Zn2SiO4-II, shear strain of +6.75% between the [110] and [001] directions by PBE0@PBE => calculated band gap Eg 5.15 eV; vs experimental value: unstrained Zn2SiO4 (willemite, R-3): band gap = 5.4 eV
BeZnO2 (space group P3m1) by AM05 => atomic volume 9.3 Å³ per atom
Al3GaO6 (space group R3) by DFT (PBEsol) => calculated density 4.649 g cm⁻³, average nearest-neighbor distance 1.872 Å, a-axis lattice constant 4.826 Å, cell length c 13.11 Å, mean distance d_avg of the 6 nearest atoms from the Al site 1.918 Å
Ni4InGa (space group P-6m2) by DFT (PBE) (remark: doubtful: it includes the strain energy of another functional's geometry) => ΔEf -0.09 eV/atom
CdSiO3 (space group Imm2), in the ZnSiO3 lattice by DFT (PBEsol) => me* 0.36 m_e
MgZnO2 (space group R3m) by MACE-MPA-0+D3(BJ) (machine-learned potential) => atomic volume 12.0 Å³ per atom
PbGeC2 (space group P-4m2), under uniaxial strain of -1% in the [110] direction by PBE+D3 => E(ε) − E(0) 0.810 meV per atom, uniaxial normal stress (compression negative) -1.709 GPa
Rb4EuCl6 (space group R-3c) by PBE+U => atomic volume 35.7 Å³ per atom